{"formula": "Ni5SnAs2", "sg": "Immm", "xc": "r2SCAN", "V/N [Å³/atom]": 13.4}
{"formula": "AgAlS2", "sg": "P3m1", "xc": "r2SCAN+rVV10", "shear modulus G [GPa]": 33, "Young's modulus [GPa]": 89}
{"formula": "NaAg2Zn3", "sg": "P6/mmm", "xc": "r2SCAN", "net magnetic moment μ [μB/atom]": 0.00}
{"formula": "TlTcO3", "sg": "Pm-3m", "xc": "r2SCAN", "calculated density [g cm⁻³]": 9.42, "decomposition energy (negative if stable) [meV per atom]": 116, "cohesive energy (E_coh) [eV per atom]": 4.65, "Fermi-level density of states [per eV per atom]": 0.38}
{"formula": "Zn2Sn2Sb3As", "sg": "C2", "xc": "r2SCAN+rVV10", "max. principal κL (300 K, BTE, r2SCAN) [W/m-K]": 11.04}
{"formula": "Pd6Cu7", "sg": "I4/mmm", "xc": "r2SCAN", "bulk elastic modulus [GPa]": 173}
{"formula": "Tb2NiSi3(10-11) surface", "sg": "P6/mmm", "case": "non-spin-polarized", "xc": "r2SCAN", "vacuum work function [eV]": 3.25}
{"formula": "Na6CrF12", "sg": "P-1", "xc": "r2SCAN", "calculated density [g cm⁻³]": 2.69, "decomposition energy (negative if stable) [meV per atom]": 52, "cohesive energy (E_coh) [eV per atom]": 3.69}